Computed values

Formula  Space group  Functional  Average volume per atom [Å3/atom]
GdCoAl<sub>2</sub>  Cmmm  PBEsol  18.0